[r2SCAN meta-GGA] trigonal Ni₂Pd₃Cu (space group P3̄m1): shear modulus = 70 GPa, Young's modulus = 186 GPa
[classical Monte Carlo in a field (on HSE06's couplings and r2SCAN+U's moments)] rhombohedral AlVO₃ (space group R3c): peak entropy change in 5 T per volume = 66 mJ/(cm³ K), peak entropy change in 5 T = 14.8 J/(kg K)
[r2SCAN+rVV10] Y2Pt2Te5 (space group C2/m), no spin: density = 7.53 g/cm³, cohesive energy = 4.71 eV/atom, states at Fermi level = 0.202 per eV per atom
[r2SCANh] rhombohedral Ba₃Sm₂O₆ (space group R3̄c) (remark: 4f levels left out): calculated least direct gap = 4.58 eV, calculated band gap with spin-orbit coupling = 4.52 eV